## 3C-SiC, copper at the silicon position, 3C polytype, charge -1, spin 1, about C3v symmetry, nucleus: Cu with 4 C at 1.99 to 2.02 Å, part of the defect and with the most spin
DD-PBE0 on HSE06 geometries results
remark: not checked against measurements
C$_{Q}$(⁶³Cu): 73.2 MHz

## m-HfO$_{2}$, pair made of scandium at the hafnium position and the copper interstitial, charge +1, spin 1/2, about C1 symmetry, nucleus: Cu with 4 O at 1.90 to 1.93 Å, 1 Sc at 2.51 Å and 1 Hf at 2.59 Å, part of the defect and with the most spin
DD-PBE0 on HSE06 geometries results
remark: not checked against measurements
C$_{Q}$(⁶³Cu): 20.8 MHz

## ZnO, pair made of copper at the zinc position and an oxygen-site vacancy, charge 0, spin 1/2, about Cs symmetry, nucleus: Cu with 3 O at 1.91 to 1.95 Å, part of the defect and with the most spin
PBEsol on HSE06 geometries results
remark: not checked against measurements; this charge is never the stable one; not a gapped ground state in this method; the sign means little, as η is near 1
C$_{Q}$(⁶³Cu): 27.0 MHz

## α-quartz SiO$_{2}$, pair made of magnesium at the silicon position and the copper interstitial, charge +2, spin 3/2, about C1 symmetry, nucleus: Cu with 3 O at 1.85 to 1.94 Å, part of the defect, 3.95 Å from the atom with the most spin
DD-PBE0 on HSE06 geometries results
remark: not checked against measurements
C$_{Q}$(⁶³Cu): 92.1 MHz